First-principles data

- reaction Ru(chd)(CO)3* → Ru(CO)3* + chd* on Ru/Si-terminated CsCl-type RuSi(110), chd: 1,3-cyclohexadiene: rev-vdW-DF2 (remark: this method puts whole depositions too far uphill) ΔE_rxn (species adsorbed separately) -2.06 eV
- C (Fd-3m), Pt on C's site, charge +2, no free-carrier scattering: HSE06 (partly with r2SCAN force constants) + T-matrix and Boltzmann transport (remark: the same calculation in r2SCAN missed its lab check on dopants that give free carriers; from a small supercell, whose images affect the defect strongly) lattice thermal conductivity (LTC) with 1 × 10^17 defects/cm^3 at room temperature 2580 W/m·K, κL at room temperature with 1 × 10¹⁸ defects/cm³ 2390 W/m·K, phonon contribution to the thermal conductivity at room temperature with 1 × 10¹⁹ defects per cm³ 1630 W/m·K, κL at room temperature with 1 × 10²⁰ defects/cm³ 515 W/m·K, κ_lat(300 K) at a defect concentration of 1×10²¹ cm⁻³ 98.1 W/m·K
- IrF6 + Al(CH3)3 → Ir(CH3)F5 + Al(CH3)2F ligand-exchange transition state in the gas phase, quartet path, step 2 of 2: ωB97X-D3(BJ) imaginary frequency magnitude 200 cm⁻¹, length of the extra fluorine-aluminum bond connecting the two reaction partners 1.88 Å, order of the additional fluorine-aluminum bond between the two reacting species from Mayer analysis 0.49, sum of Hirshfeld atomic charges Σq over the fragment from reactant 1 -0.24 e, Nα − Nβ on the first reactant fragment 2.28
- InGaZnO4 (amorphous), In atom (neighbours O at 2.12, 2.12, 2.13, 2.14 and 2.22 Å; nearest metal Zn at 3.12 Å; 5.06 Å from the defect) at an O vacancy holding one H (charge 0; as H on metal; the missing O was bonded to 2 In, 1 Ga and 1 Zn; nearest metals In at 1.9 Å, In at 2.1 Å, Zn at 2.2 Å, Ga at 3.3 Å and Ga at 3.4 Å): HSE06 on r2SCAN geometries (remark: not checked against measurements; a learned potential made the glass; it may ionize in a larger cell; this method's Ga and In couplings were 30 to 70% too small in two measured radicals; the isotropic part lacks core polarization; this form is never the stable one in HSE06) Fermi contact term for ¹¹⁵In 96.0 MHz, weakest principal hyperfine coupling to the indium-115 nucleus 95.0 MHz, principal ¹¹⁵In hyperfine coupling constant of intermediate magnitude 96.0 MHz, ¹¹⁵In hyperfine coupling tensor principal component (largest in magnitude) 97.0 MHz
- In3AlAs4 (P-43m), Ta on In's site, an ordered alloy, with the pure elements as reservoirs: r2SCAN+rVV10 with HSE06 band edges (remark: not checked against measurements) defect formation energy E^f for a mid-gap Fermi level 1.72 eV, ground-state defect charge for EF − EV = Eg/2 1 e
- W(N(CH3)2) adsorbed on W(110): rev-vdW-DF2 (remark: this method missed its lab check) formation energy ΔEf with respect to solid tungsten and gaseous CH4, NH3 and H2 1.90 eV
- hexagonal BeO (P63mc), slip by 1/3[1-100] on (0001), glide-set plane, stretched 3% along the slip-plane normal, with the work term of that constant normal stress included in the energy: HSE06 on r2SCAN geometries (remark: not checked against measurements) unstable stacking fault energy γ_usf with relaxation only normal to the slip plane 1593 mJ/m², generalized stacking fault energy (GSFE) at the end of the slip path, relaxed only normal to the fault plane 72.0 mJ/m²
- a 4-layer stack of WS2 in AbA CaC BcB CbC stacking, sites lettered from the bottom, anions in capitals: r2SCAN+rVV10 interlayer spacing between layers 1 and 2 from the bottom (nearest atomic planes) 3.129 Å, interlayer spacing between layers 2 and 3 from the bottom (nearest atomic planes) 3.121 Å, interlayer spacing between layers 3 and 4 from the bottom (nearest atomic planes) 3.137 Å
- ScF3(100) (5-fold-coordinated site), reaction Sc* + 3 F* + 3 HCl(g) → Sc vacancy + ScCl3(g) + 3 HF(g) at a top Sc atom (originally bonded to 5 F), surface area of 1.62 nm² per cell: RPBE//r2SCAN+rVV10 (remark: r2SCAN+rVV10 missed its lab check on which materials etch; the vacancy's form may be peculiar to r2SCAN+rVV10) overall reaction energy, normalised to the number of atoms removed 5.14 eV
- Cl-covered Al(110) at a coverage of 17.8 Cl atoms/nm², starting from the clean surface, surface area of 0.90 nm² per cell: RPBE//r2SCAN+rVV10 (remark: a rebuilt layer, which a real surface needn't reach; r2SCAN+rVV10 missed its lab check on level shifts) vacuum level relative to the Fermi level 5.73 eV, work-function difference, modified minus unmodified surface 1.70 eV
- silicon (001) (clean, 2x1 reconstruction), band of the antisymmetric Sn-H stretch of SnH3 bonded to Si (one mode per cell) at the reacting site after the step SnH4(g) → SnH3* + H* (at the two atoms of one dimer (bare Si and bare Si)), in-plane cell area of 2.4 nm²: DFT-PBEsol (remark: not checked against measurements; the product may have lower forms; rough, from few k-points) IIR per cell (in-plane, x + y) 240 km/mol
- N vacancy near the SiO2/Si3N4 interface, a-Si3N4 side, 3.1 Å from interface 1, site with 3 Si nearest neighbors: DFT-HSE06 (remark: one site in one model; this method missed its lab check) Et − Ev (+1/0), a-Si3N4 1.90 eV, depth of the (+1/0) defect level below the conduction band edge of amorphous Si3N4 2.55 eV, Et − Ev (+1/0), a-SiO2 4.31 eV, depth of the (+1/0) defect level below the conduction band edge of amorphous SiO2 3.16 eV, Et − Ev (0/-1), a-Si3N4 2.63 eV, depth of the (0/-1) defect level below the conduction band edge of amorphous Si3N4 1.82 eV
- slab model of the tetragonal ZrO2 (112) surface (P42/nmc, free-standing, 8 cation layers), Miller indices refer to a 3.6 × 3.6 × 5.2 Å cell, 3 O per 37 Å² cell on each surface replaced by 2 F each: one-shot HSE06 on r2SCAN+rVV10 orbitals and geometries (remark: not checked against measurements; it may have no barrier to the lower form; only metastable) specific surface energy (mean of both faces, relative to the crystal and free HF and H2O at 0 K) -1.13 J/m2, energy with respect to the bulk monoclinic (P21/c) phase and isolated HF and H2O molecules at 0 K -230.1 meV per cation, formation energy of the F-substituted slab from the clean slab and HF with loss of H2O, per O replaced by 2 F (negative if favourable) -2.107 eV, change in ionization potential relative to the bare film (from the bulk VBM, averaged over both surfaces) 3.58 eV
- Al in place of one Si atom 0.6 Å below the Co/Si-terminated CoSi(100) surface: BEEF-vdW on rescaled rev-vdW-DF2 geometries (remark: the same calculation in rev-vdW-DF2 missed its lab check on pure metals) segregation energy E_seg with respect to the same type of site at a depth of 4.4 Å (negative if this site is favoured) 0.02 eV
- SiCl2CH3* -> SiClCH3* + Cl* on PtSi(011) with Si termination, in the b < a < c setting: r2SCAN+rVV10//rev-vdW-DF2 (remark: not checked against measurements) ΔE_rxn (species adsorbed separately) -0.22 eV
- BN (F-43m), S on N's site, charge +1, no free-carrier scattering, 1e20 defects/cm³, 300 K, relaxation-time approximation: PBEsol (partly with r2SCAN force constants) + T-matrix and Boltzmann transport (remark: the same calculation in r2SCAN missed its lab check on dopants that give free carriers; the defect's scattering is probably a little low) phonon frequency at 50% cumulative lattice thermal conductivity 7.6 THz, phonon mean-free-path threshold below which 50% of heat conduction occurs 420 nm
- cubic Cu (Fm-3m), In on Cu's site at the intrinsic stacking fault on (111): DFT-r2SCAN indium Bader net charge at the nearest site to the fault plane 0.42 e, nearest-neighbor distance of In on the site nearest the fault plane 2.603 Å, Bader charge on In in the bulk-like region far from the fault 0.42 e, shortest bond length of In in the bulk-like region away from the fault 2.603 Å, V_rel (far from the fault) 9.8 Å^3
- gas-phase reaction Si(nPr)(OMe)3 → SiH(nPr)(OMe)2 + HCHO: ωB97M(2)//PBE0-D3(BJ) (remark: not checked against measurements) ΔH_298K for the reaction 202.4 kJ mol⁻¹
- paired Gd_Hf and V_O at the 180° DW on (010) in o-Hf0.5Zr0.5O2 (Pca2_1), with the tetragonal pattern reversed and the polar layers in register, which is locally Pbca, cations ordered in planes that alternate along c, charge +1, defect at (0, 0, 0) and (0.25, -0.25, -0.25) of the non-polar parent's cell, 3-fold O site, one defect per 53 Å² of wall: PBEsol on r2SCAN+rVV10 geometries (remark: not checked against measurements; the defect partly reverses its neighbours; the defect changes its form as the wall passes; the defect's form is only metastable; uncorrected for its images' field, which can attract the wall) absolute difference in defect energy between the two domains 0.218 eV
- 4H-SiC, Au_{Si} defect, at the h site of Si, total magnetic moment 2 μ_B for q = +1 and 3 μ_B for q = 0: HISS + one-dimensional multiphonon theory with HSE06 coupling (remark: such values missed their lab check badly, and real capture can be far faster) hole capture cross-section σp at room temperature via direct multiphonon emission, defect charge q = 0 before capture 9.7e-16 cm²
- N in place of one Mo atom 4.0 Å below the stepped Mo(321) surface, N relaxes off the site: BEEF-vdW on rescaled rev-vdW-DF2 geometries (remark: the same calculation in rev-vdW-DF2 missed its lab check on pure metals) N-on-Mo defect formation energy E_f (chemical potentials: gas-phase NH3 − 3/2 H2 for N, elemental solid for Mo) 2.59 eV
- TiN (Fm-3m), under a constant hydrostatic tension of 2 GPa, in tension along [100], other stresses relaxed, stress and strain counted from the hydrostatic state: DFT-r2SCAN (remark: past the first instability in r2SCAN) min. phonon freq. (10% tensile strain, small-supercell q-points, excl. Γ acoustic modes, imaginary if < 0) -2.90 THz, min. phonon freq. (12.5% tensile strain, small-supercell q-points, excl. Γ acoustic modes, imaginary if < 0) -6.30 THz
- amorphous In-Ga-Zn-O (In:Ga:Zn = 2:1:2), O vacancy (charge +1; the missing O was bonded to 3 In and 1 Zn; nearest metals In at 2.0 Å, Zn at 2.1 Å, In at 2.2 Å, In at 2.6 Å and Zn at 3.6 Å): LAK on r2SCAN geometries (remark: not checked against measurements; a learned potential made the glass; this form is never the stable one in HSE06) In, Ga and H hyperfine-induced ESR width (SD of the full spectrum about its centre) 368.2 mT, overall ESR hyperfine broadening from In, Ga and H nuclei (standard deviation σ, single dominant nucleus excluded) 11.5 mT, normalized participation ratio of the spin density (~160-atom cell) 0.045
- fragmentation of adsorbed SiIOH into OH and SiI adspecies on Si-terminated t-WSi2(112): harmonic transition-state theory on r2SCAN+rVV10//rev-vdW-DF2 (remark: the same calculation in rev-vdW-DF2 missed its lab check on barriers) log₁₀ of the forward rate constant kf (s⁻¹) at 200 °C 7.7, log₁₀ of the forward rate constant kf (s⁻¹) at 300 °C 8.5, log₁₀ of the forward rate constant kf (s⁻¹) at 400 °C 9.1, log₁₀(k_−1/s⁻¹), reverse step, per site with θ = 1 for each reacting adsorbate, T = 300 °C 5.9